DFT results

| formula | symmetry | method | remark | net magnetic moment μ [μB per atom] |
|---|---|---|---|---|
| η-CMn3Mo3 | - | DFT (r2SCAN) | - | 0.4 |
| yttrium palladium germanide Y2PdGe | P21/m | r²SCAN+rVV10 | - | 0.0 |
| WC-type NV | P-6m2 | DFT (r2SCAN) | - | 0.0 |
| LiAl31 intermetallic | Pm-3m | DFT (r2SCAN) | - | 0.0 |
| ScCoAl intermetallic | Cmcm | DFT (r2SCAN) | - | 0.0 |
| La4Ga3Ge | Pmm2 | DFT (r2SCAN) | the magnetic order is undecided | 0.2 |
| zirconium nitride Zr2N | Pmmn | DFT (r2SCAN) | - | 0.0 |
| Cu2Al2Te3Se | C2 | DFT (r2SCAN) | - | 0.0 |
| Bi6O8S | C2/m | hybrid DFT (HSE06) | - | 0.0 |
| lutetium bismuth niobium oxide Lu8Bi7NbO32 | C2 | r²SCANh | - | 0.0 |
| tin hydride SnH4 | C2/c | rev-vdW-DF2 | - | 0.0 |
| Th2In intermetallic | I4/mcm | r²SCAN+rVV10 | - | 0.0 |